Calculated properties

formula & space group & measured & functional & result \\
\hline
delafossite AgFeO2 & R-3m, rhombohedral & - & r2SCAN+U shifted to the HSE06 gap & refractive index extrapolated to infinite wavelength 2.46; high-frequency dielectric constant ε_∞ 6.07; index of refraction n for 589 nm light 2.66; Δn(λ → ∞) 0.107; birefringence at 589 nm 0.154; photon energy at which the direct absorption coefficient reaches 1 μm⁻¹ 2.79 eV \\
brown phase BaNd2CuO5 & - & - & r2SCAN shifted to the HSE06 gap & refractive index extrapolated to infinite wavelength 2.09; high-frequency dielectric constant ε_∞ 4.35; index of refraction n for 589 nm light 2.14; Δn(λ → ∞) 0.019; birefringence at 589 nm 0.032; Abbe number V_d 28 \\
orthorhombic NaNiIrO4 & Imma, orthorhombic & - & r2SCAN+U shifted to the HSE06 gap & refractive index extrapolated to infinite wavelength 2.73; high-frequency dielectric constant ε_∞ 7.47; index of refraction n for 589 nm light 2.32; Δn(λ → ∞) 0.780; birefringence at 589 nm 0.816; photon energy at which the direct absorption coefficient reaches 1 μm⁻¹ 0.99 eV \\
orthorhombic FeAl2O4 & Imma, orthorhombic & FeAl2O4 (hercynite, Fd-3m): refractive index 1.835 (at 589 nm) & r2SCAN+U shifted to the HSE06 gap & refractive index extrapolated to infinite wavelength 1.82; high-frequency dielectric constant ε_∞ 3.32; index of refraction n for 589 nm light 1.85; Δn(λ → ∞) 0.012; birefringence at 589 nm 0.013; Abbe number V_d 45 \\
CuCoV4O12 & P1 & - & r2SCAN+U shifted to the HSE06 gap & refractive index extrapolated to infinite wavelength 2.13; high-frequency dielectric constant ε_∞ 4.52; index of refraction n for 589 nm light 2.22; Δn(λ → ∞) 0.161; birefringence at 589 nm 0.183; photon energy at which the direct absorption coefficient reaches 1 μm⁻¹ 2.98 eV \\
Na3AlV2O8 & P-3m1 & - & r2SCAN shifted to the HSE06 gap & refractive index extrapolated to infinite wavelength 1.89; high-frequency dielectric constant ε_∞ 3.58; index of refraction n for 589 nm light 1.94; Δn(λ → ∞) 0.102; birefringence at 589 nm 0.107; Abbe number V_d 26 \\
trigonal CsDyGeBr6 & P312, trigonal & - & r2SCAN+rVV10 shifted to the HSE06 gap & refractive index extrapolated to infinite wavelength 1.87; high-frequency dielectric constant ε_∞ 3.51; index of refraction n for 589 nm light 1.94; Δn(λ → ∞) 0.036; birefringence at 589 nm 0.049; Abbe number V_d 18 \\
monoclinic Cu3GaAl2Se6 & C2, monoclinic & - & r2SCAN shifted to the HSE06 gap & refractive index extrapolated to infinite wavelength 2.63; high-frequency dielectric constant ε_∞ 6.89; index of refraction n for 589 nm light 2.96; Δn(λ → ∞) 0.012; birefringence at 589 nm 0.054; photon energy at which the direct absorption coefficient reaches 1 μm⁻¹ 2.03 eV \\
CaEu(OH)2Br2 & P3m1 & - & r2SCAN shifted to the HSE06 gap & refractive index extrapolated to infinite wavelength 1.78; high-frequency dielectric constant ε_∞ 3.17; index of refraction n for 589 nm light 1.83; Δn(λ → ∞) 0.016; birefringence at 589 nm 0.037; Abbe number V_d 17 \\
tetragonal MgInRhO4 & P4_122, tetragonal & - & r2SCAN shifted to the HSE06 gap & refractive index extrapolated to infinite wavelength 2.16; high-frequency dielectric constant ε_∞ 4.67; index of refraction n for 589 nm light 2.25; Δn(λ → ∞) 0.010; birefringence at 589 nm 0.016; Abbe number V_d 16 \\
tetragonal Rb2CaEuBi2 & P-4m2, tetragonal & - & r2SCAN+rVV10 shifted to the HSE06 gap & refractive index extrapolated to infinite wavelength 2.45; high-frequency dielectric constant ε_∞ 5.99; index of refraction n for 589 nm light 2.71; Δn(λ → ∞) 0.060; birefringence at 589 nm 0.140; photon energy at which the direct absorption coefficient reaches 1 μm⁻¹ 1.54 eV \\
SrBe(OH)4 & I41/acd & - & r2SCAN shifted to the HSE06 gap & refractive index extrapolated to infinite wavelength 1.55; high-frequency dielectric constant ε_∞ 2.41; index of refraction n for 589 nm light 1.56; Δn(λ → ∞) 0.017; birefringence at 589 nm 0.016; Abbe number V_d 70 \\